[r²SCAN ΔSCF on HSE06 geometries] SiO2/Si(001) stack (structure 3), Si atom (bonded to 3 O at 1.62 to 1.64 Å and 1 Si at 2.43 Å; 5.8 Å from the defect's centre; 1.4 Å into the amorphous SiO2 from the interface) at a regular Si-Si bond with added H (charge +1; 1.1 Å into the Si from the interface) in a stack (remark: atoms' shifts narrowly missed their lab check; one small model of the interface; the named bond stays whole, and another breaks; the frozen core made Si's shifts 12% too large in test molecules; includes this model's interface dipole): Si 2p core-level binding-energy shift ΔE_B from the average peak position inside the pristine silicon = 3.37 eV